underdense amorphous InGaZnO4 of density 4.75 g/cm³, O atom (bonded to 2 In, 1 Ga and 1 Zn at 1.93 to 2.26 Å), defect-free, melt-quenched sample 7 by r²SCAN with semicore states (remark: such values missed their lab check; a learned potential made the glass) → quadrupole coupling C_Q of ¹⁷O 2.29 MHz
quartz (SiO2) in P3221, pair made of a P-for-Si substitution and a Ga-for-Si substitution (P(Si)–Ga(Si)), q = -1, S = 1/2, approximately C1 symmetry by PBEsol on HSE06 geometries (remark: this charge is never the stable one) → net spin on all the Ga atoms 0.00 electrons, net spin on all the O atoms 0.49 electrons, net spin on all the P atoms 0.49 electrons, net spin on all the Si atoms 0.02 electrons
isolated system of one neutral bromine atom and one neutral bismuth atom, lowest state found, V(r)/(Z_1Z_2e²/4πε_0r) by scalar-relativistic r²SCAN (remark: not checked against measurements) → screening function (0.35 Å apart) 0.0832, screening function (0.4 Å apart) 0.0657, screening function (0.45 Å apart) 0.0521, screening function (0.5 Å apart) 0.0413, screening function (0.6 Å apart) 0.0270, screening function (0.7 Å apart) 0.0185
gas-phase reaction MoCl5 + HOSiH2OSiH2OH → Mo(OSiH2OSiH2OH)Cl4 + HCl, second reactant: a molecular model of a pair of neighbouring silanols; surface modeled: silica by ωB97X-D3(BJ) → H-O Mayer bond order (longer reacting bond in the second reactant) 0.93
porous OSG (SiCOH) network of composition Si27C18O45H54 with three Si atoms for every two methyl groups, reaction Si-O + HF → Si-F + H-O of one molecule with one Si-O bond, at one 1.63 Å bond picked for a low product, with the attacked Si bonded to 3 O and 1 C, and the leaving O to 2 Si at an angle of 138° to the bond, in the product by r²SCAN+rVV10 (remark: the glass is a bond-switching model) → distance from the attacked Si to the leaving O 3.73 Å, distance from the attacked Si to the molecule's F 1.61 Å, distance from the molecule's F to the transferred H 1.88 Å, distance from the leaving O to the transferred H 0.97 Å
surface reaction MoO2I2(ads) + Si(CH3)3(ads) → MoO2I(ads) + SiI(CH3)3(ads) on Mo(110) by optB88-vdW//rev-vdW-DF2 (remark: the same calculation in rev-vdW-DF2 missed its lab check) → activation barrier from the separately adsorbed reactants 2.17 eV
bare RuAl(110), surface Ru atom (bonded to H, 6 Al and 4 Ru, and to 2 C and Pt of the adsorbate; 0.5 Å above the adsorbate-free surface's top heavy atom) beside intact adsorbed Pt(MeCp)Me3, coverage 1.00 per nm² by r²SCAN+rVV10 (remark: partly dissociated, with a bond stretched by over 18%; at best metastable, as a reacted form is lower) → bond length Ru-H 1.82 Å, shortest bond length Ru-Al 2.59 Å, longest bond length Ru-Al 2.95 Å, shortest bond length Ru-Ru 2.93 Å, longest bond length Ru-Ru 3.34 Å, shortest bond length Ru-C (to the adsorbate) 2.32 Å
gas-phase DEA reaction TaO2H + e⁻ → TaO2 + H⁻ by ωB97M-V//ωB97X-D3(BJ) (remark: not checked against measurements) → thermochemical threshold energy at 0 K 2.33 eV
gas-phase dissociative electron attachment e⁻ + Ta(O)H(OiPr)2 → TaH(OiPr)2⁻ + O by r²SCAN-D4//ωB97X-D3(BJ) (remark: not checked against measurements) → thermochemical threshold energy at 0 K 8.34 eV
gas-phase dissociative ionization e⁻ + CuCl(vtms) → CuCl⁺ + SiMe3(vinyl) + 2 e⁻, vtms: vinyltrimethylsilane by ωB97M-V//ωB97X-D3(BJ) (remark: not checked against measurements) → thermochemical threshold energy at 0 K 11.78 eV
amorphous Al2O3 with 7.2 OH/nm², reaction EtI → I* + C2H5* (EtI = iodoethane), A = 1.11 nm², P = 10 Pa by transition-state theory on optB88-vdW//r²SCAN+rVV10 (remark: r2SCAN+rVV10 missed its lab check on sticking probabilities; one patch of a glass that a learned potential made; other bonds change too; the product can fall back, so it assumes a further step that takes 1 s; the slab has a lower form; with estimated vibrations) → log10 of the net rate per site in s⁻¹, ignoring competing reactions (150 °C) -11.0, log10 of the net rate per site in s⁻¹, ignoring competing reactions (250 °C) -11.5, log10 of the net rate per site in s⁻¹, ignoring competing reactions (350 °C) -11.9, log10 of the net rate per site in s⁻¹, ignoring competing reactions (450 °C) -12.1
a-HfO2 with 6.7 F/nm², reaction Hf(NMe2)3* + F* + Ga(NMe2)3(g) → Hf(NMe2)4* + GaF(NMe2)2(g) at a top Hf atom (originally bonded to 5 F and 1 O), lateral cell area of 1.19 nm² by r²SCAN+rVV10 (remark: not checked against measurements; a state may be metastable; one patch of a glass that a learned potential made; the surface is metastable, as it has a lower form) → reaction energy of the ligand's uptake 1.64 eV
an adlayer of SiH on Cu(111), 0.9 nm² cell by rev-vdW-DF2 → work function (1.1 per nm²) 4.88 eV, mean Bader charge per adsorbate (1.1 per nm²) 0.27 e, work function (4.4 per nm²) 4.65 eV, mean Bader charge per adsorbate (4.4 per nm²) 0.08 e, work function (6.7 per nm²) 4.70 eV, mean Bader charge per adsorbate (6.7 per nm²) 0.06 e
the aqueous cleavage of the Si-H bond of SiH(SiH3)2-H (a cluster model of silicon) by OH⁻, 3 further explicit waters, etchant at 1 mol/L, associative path by ωB97M-V/SMD//B3LYP-D4 (remark: this method missed its lab check) → electronic energy of the product complex relative to the separated reactants -89.3 kJ/mol
trifluoroacetylacetone (enol) adsorbed on Si(100)-(2×1), with one OH and one H on each dimer, and every OH on the same side of the row, coverage 0.85 per nm², intact by r²SCAN+rVV10 (remark: at best metastable, as a reacted form is lower in r2SCAN+rVV10) → shortest hydrogen bond (O-H···O, from the surface's H to the acceptor) 1.82 Å
CH3CHNCH3 adsorbed on Ni/Si-terminated NiSi(111) by detailed balance with unit sticking on r²SCAN+rVV10//rev-vdW-DF2 (remark: the same calculation in rev-vdW-DF2 missed its lab check on binding energies) → log10 of the desorption rate constant in s⁻¹ (200 °C) -7.3, log10 of the desorption rate constant in s⁻¹ (300 °C) -2.8, log10 of the desorption rate constant in s⁻¹ (400 °C) 0.3
reaction NH3 + Sn(OH)2(CH3)(OSn(OH)2(CH3)) → Sn(OH)2(CH3)(NH2) + Sn(OH)3(CH3) in aqueous solution, 1 M undissociated species in pure water, implicit solvent only by PBE0-D3(BJ)/SMD//B3LYP-D4 (remark: checked against only a few measurements) → Gibbs energy of reaction at 25 °C 17.8 kJ/mol
ordered Hf0.5Zr0.5O2 in P21, Ce-for-Zr substitution (Ce(Zr)), ordered phase of the alloy by r²SCAN with HSE06 band edges (remark: a further charge may be stable; not checked against measurements) → highest stable charge 0.00 e, lowest stable charge -1 e
the reaction cyclo[CCCHCHCH]* → CHCHCHCC* on Ni-terminated δ-Ni2Si(100) (axes b < a < c) by r²SCAN+rVV10//rev-vdW-DF2 (remark: the same calculation in rev-vdW-DF2 missed its lab check) → activation barrier from the adsorbed reactant 1.32 eV
amorphous In-Ga-O with In:Ga = 1:1, O atom (bonded to 1 In and 2 Ga at 1.81 to 2.22 Å), defect-free, melt-quenched sample 4 by HSE06 on r²SCAN geometries (remark: such values missed their lab check; a learned potential made the glass) → quadrupole coupling C_Q of ¹⁷O 6.17 MHz
4H-SiC in P63mc, pair made of a N-for-C substitution and a Cl-for-C substitution (N(C)–Cl(C)), polytype 4H, defect charge +2, local symmetry C1 by HSE06 at r²SCAN's lattice → mean distance from N to 3 Si neighbours (for the defect's N) 1.762 Å
regular Al-O bond near the interface of Al2O3 on GaN(0001), 1.6 Å into the amorphous Al2O3 from interface 1, the Ga face, (0001), of GaN against Al2O3, total charge 0, reaction: among the atoms of Al-O + HF, a step that breaks O-Al, Al-O and O-Al and forms Ga-O, O-Al, O-Al, O-Al, Al-O and Al-F by HSE06 (remark: one path at one site in one model; not checked against measurements) → reaction energy (final less initial state) -0.26 eV
adsorbate-free wurtzite ZnO(10-10), reaction ZnCl2* + en(g) → ZnCl2(en)* (en = ethylenediamine) at a top Zn atom (originally bonded to 3 O), lateral cell area of 1.34 nm² by r²SCAN+rVV10 (remark: not checked against measurements; a state may be metastable) → reaction energy of the ligand's uptake -2.10 eV
transition state for the gas-phase ligand-exchange reaction Hf(CH3O)4 + Si2H6 → HfH(CH3O)3 + CH3OSiH2SiH3, on the singlet surface by ωB97X-D3(BJ) → magnitude of the imaginary frequency 126 cm-1, Hf-Si distance (additional bond between the two reactants) 3.09 Å, Hf-Si Mayer bond order (additional bond between the two reactants) 0.14, total Hirshfeld charge on the first reactant's atoms 0.16 e